Calculated properties

Q: What does HSE give for the F_{O}–La_{Hf} center in HfO2 in Pca21, #29 (charge +1, spin 1/2, on the O site with 3 Hf at a mean 2.10 Å, about C1 symmetry, nucleus: F with 2 Hf at 2.11 to 2.18 Å and 1 La at 2.46 Å, part of the defect, 3.41 Å from the atom with the most spin) (remark: a lower, rearranged state exists; the electron may be partly the host's own)?
A: The Voronoi spin population of the atom is 0.000 electrons.

Task: estimate the r2SCAN on HSE06 geometries result for beryllium replacing silicon paired with vanadium replacing silicon in 4H-SiC (4H polytype, charge 0, spin 1/2, on the hexagonal site of Si and the quasi-cubic site of Si, about C1 symmetry, nucleus: V with 4 C at 1.85 to 1.97 Å, part of the defect, 4.45 Å from the atom with the most spin).
Answer: Voronoi spin population of the atom 0.010 electrons